| formula | symmetry | method | result |
|---|---|---|---|
| Ru5AlSi4 | P4/mmm, #123 | r²SCAN | permittivity at 633 nm (ε1) 7.1; permittivity at 633 nm (ε2) 8.6 |
| RhPd2Sn2 | Cmc21, #36 | r²SCAN | states at the Fermi level per eV per atom of its element (Rh 4d) 0.62; states at the Fermi level per eV per atom of its element (Pd 4d) 0.24; states at the Fermi level per eV per atom of its element (Sn 5s) 0.068; states at the Fermi level per eV per atom of its element (Sn 5p) 0.37 |
| TiCuGa | Imma | r²SCAN | resistivity times mean free path along worst axis 15.6 ×10⁻¹⁶ Ω m²; spin polarisation of current -9 % |
| NH4B3H8 | Cmcm, #63 | HSE | calculated band gap 6.76 eV |
| Mg3Pd2Al7 | R-3m, #166 | r²SCAN | width of hyperbolic range 0.00 eV; mean interband ε2 from 800 to 2500 nm 56 |
| indium gallium zinc oxide | R3m, #160 | r²SCAN | hole mass (in the ab plane) 1.6 m_e |
| Mg3In4Bi | C2/m, #12 | r²SCAN | electrons per atom (filled shells, In 5s) 1.4; band centre from the Fermi level (filled shells, In 5s) -4.97 eV; electrons per atom (filled shells, In 5p) 2.3; band centre from the Fermi level (filled shells, In 5p) -3.27 eV; electrons per atom (filled shells, Bi 6s) 1.9; band centre from the Fermi level (filled shells, Bi 6s) -11.10 eV |
| K2Cu3CoF12 | P-1 | r2SCAN+U | other spins edge below the valence band top 0.50 eV; other spins edge above the conduction band bottom 0.81 eV |
| CeSe2S | P21/m, #11 | r2SCAN+rVV10 | electron mass (along b) 8.9 m_e; electron mass (along a) 14 m_e |
| FeAsSe | P21, #4 | r2SCAN+SOC | valence spin splitting 1 meV; conduction spin splitting 0.00 meV |
| TaFeIrPt | Pmmm, #47 | r²SCAN | electrons per atom (filled shells, Ta 5d) 3.9; band centre from the Fermi level (filled shells, Ta 5d) -3.87 eV; electrons per atom (filled shells, Fe 3d) 6.7; band centre from the Fermi level (filled shells, Fe 3d) -2.91 eV; electrons per atom (filled shells, Ir 5d) 8.0; band centre from the Fermi level (filled shells, Ir 5d) -3.72 eV |
| Fe3O2F4 | C2 | r2SCAN+U | elastic constant (C44) 35.2 GPa; elastic constant (C55) 60.3 GPa; elastic constant (C66) 33.7 GPa; elastic constant (C15) 2.6 GPa; elastic constant (C25) 29.3 GPa; elastic constant (C35) 1.4 GPa |
| BaSrRh2N2 | P-4m2, #115 | r²SCAN | quadrupole coupling size (Sr) 30.7 MHz; highest NQR line (Sr) 5.11 MHz; field gradient Vzz (Rh) -14.4 ×10²¹ V/m²; field gradient's asymmetry (Rh) 0.09; field gradient Vzz (N) -4.86 ×10²¹ V/m²; field gradient's asymmetry (N) 0.01 |
| Fr2NaTlI6 | Fm-3m, #225 | r2SCAN+rVV10 | energy of formation -1.11 eV/atom |
| Na2BaGeTe4 | I-42m, #121 | r2SCAN+rVV10 | field gradient Vzz (Te) 55.1 ×10²¹ V/m²; field gradient's asymmetry (Te) 0.12 |
| Ta4Ir5 | I4/mmm | r²SCAN | permittivity at 633 nm (ε1) 20; permittivity at 633 nm (ε2) 27 |